First-principles data

reaction Zr(CH3O)(MeCp)2(CH3)* → Zr(CH3O)(MeCp)2(CH2)* + H* on Si-terminated ZrSi2(021) (axes c < a < b) by optB88-vdW//rev-vdW-DF2 (remark: this method puts whole depositions too far uphill) -> surface reaction energy ΔE, each adsorbate in its own cell -0.86 eV
gaseous SiMe2(NEtMe), name: (ethylmethylamido)dimethylsilicon by G0W0@ωB97X-D3(BJ)//ωB97X-D3(BJ) (remark: not checked against measurements) -> BE of occupied level 7 (levels counted from the highest, degeneracies grouped) 12.5 eV, BE of occupied level 8 (levels counted from the highest, degeneracies grouped) 13.2 eV, BE of occupied level 9 (levels counted from the highest, degeneracies grouped) 13.5 eV, BE of occupied level 10 (levels counted from the highest, degeneracies grouped) 13.8 eV, BE of occupied level 11 (levels counted from the highest, degeneracies grouped) 14.1 eV, BE of occupied level 12 (levels counted from the highest, degeneracies grouped) 14.3 eV
PtCl₂(CO)₂ + GeH₄ → PtH(GeH₃)Cl₂(CO)₂ (gas phase, oxidative addition) by PBE0-D3(BJ)//ωB97X-D3(BJ) (remark: the same calculation in ωB97M-V missed its lab check on transition metals' reaction enthalpies) -> reaction enthalpy ΔHr (298 K) 28.6 kJ/mol
HfZrO₄ (hafnium zirconate) [Pc], pair made of a Mg dopant on a Hf site and a La dopant on a Hf site (Mg_Hf–La_Hf), polar orthorhombic phase, Hf and Zr in alternate (001) planes, charge 0, spin 1/2, about C1 symmetry, nucleus: Zr with 7 O at 2.05 to 2.27 Å, 2.09 Å from the atom with the most spin by DD-PBE0 on HSE06 geometries (remark: a lower, rearranged state exists; the isotropic part is numerically unsure by about 3 MHz; the isotropic part lacks core polarization) -> ⁹¹Zr isotropic hyperfine coupling constant 13.2 MHz
(101) α-cristobalite SiO₂ bearing 4.9 NH₂ groups per nm², etch step (*O)2SiF2 + HF(g) + HF(g) → (*O)SiF3 + *OH + HF(g) (HF breaking the Si-O back bond, with a second HF as the proton's relay; once the site has reacted with 1 HF), periodic slab with a lateral area of 1.63 nm² by HSE06-D3(BJ)//r2SCAN+rVV10 with a CCSD(T) cluster correction (remark: not checked against measurements; the surface is metastable, as it has a lower form) -> co-adsorption energy of the two reactant molecules (negative if bound) -1.23 eV, reaction energy from separated reactants to separated products -0.16 eV, E(adsorbed products) − E(separated reactants) -0.56 eV
bare Cu(111), Si atom (bonded to 3 F, and to Cu of the surface) of intact adsorbed SiF3, coverage 1.14 per nm² by r2SCAN+rVV10 -> shortest Si–F bond 1.59 Å, largest bond length d(Si–F) 1.60 Å, adsorbate–surface Si–Cu bond length 2.26 Å, vertical position with respect to the top non-H surface atom prior to adsorption 2.2 Å
aqueous oxidation of the Si-H bond of SiH2(CH3)-H (a cluster model of hydrogen-rich SiC or SiCO) by peracetic acid, reactants plus 3 explicit H2O, etchant conc. 1 M, multistep oxidative route by LC-ωPBE-D3(BJ)/SMD//B3LYP-D4 (remark: this method missed its lab check; the change with temperature is unreliable) -> common logarithm of the transition-state theory (TST) rate per bond per second in 1 molar etchant at 80 °C -11.6
wurtzite gallium mononitride, pair made of an interstitial Li atom and a Ca dopant on a Ga site (Liᵢ–Ca_Ga), charge +1, spin 1/2, about Cs symmetry, nucleus: Ga with 4 N at 1.92 to 1.96 Å, 1.96 Å from the atom with the most spin, mean of 2 alike by hybrid DFT (HSE06) (remark: the isotropic part lacks core polarization) -> ⁶⁹Ga principal hyperfine coupling constant (smallest in magnitude) -87.9 MHz, gallium-69 hyperfine parameter along the principal axis of second-strongest coupling -90.0 MHz, ⁶⁹Ga A-tensor eigenvalue of largest magnitude -93.2 MHz
α-aluminum(III) oxide, Ru dopant on an Al site (Ru_Al), charge 0, spin 1/2, about C3 symmetry, nucleus: O with 4 Al at 1.84 to 1.99 Å, 4.38 Å from the atom with the most spin, mean of 3 alike by PBEsol on HSE06 geometries -> Fermi contact hyperfine coupling a_iso of ¹⁷O -1.59 MHz, anisotropic ¹⁷O hyperfine coupling constant b (A∥ = a + 2b) -0.47 MHz, CQ(¹⁷O) 2.11 MHz, Voronoi atomic spin population ρ 0.002 electrons
amorphous In-Ga-Zn oxide (In:Ga:Zn = 2:3:1), O atom (bonded to 2 In, 1 Ga and 1 Zn; to 2 In and 1 Ga without the defect; 1.69 Å from the defect) at an O vacancy holding one H (charge -1; as H on metal; the missing O was bonded to 2 In, 1 Ga and 1 Zn; nearest metals In at 2.1 Å, Zn at 2.1 Å, Ga at 2.3 Å, In at 2.9 Å and Ga at 3.4 Å) by HSE06 on r2SCAN geometries (remark: such values missed their lab check; a learned potential made the glass; it may ionize in a larger cell; metals trap two of the electrons, and in HSE06 such forms are almost never as stable as charge +1) -> nuclear quadrupole coupling constant C_Q of ¹⁷O 3.73 MHz
ZnSe (F-43m) with N on 6.25% of the Se sites (1.4×10²¹ cm⁻³), periodic array of neutral dopants, at the undoped r2SCAN lattice, no spin-orbit coupling by DFT (r2SCAN) (remark: the same calculation in HSE06 missed its lab check) -> computed shift in bandgap energy from the undoped to the doped crystal (host-like band edges) -0.248 eV
(Li, Hf)-codoped w-GaN with Li on 4.17% and Hf on 8.33% of cation sites, fully relaxed, single Ga₄₂Hf₄Li₂N₄₈ SQS by HSE06 on r2SCAN+rVV10 geometries (remark: this method missed its lab check) -> computed bandgap (counting any defect levels) 2.78 eV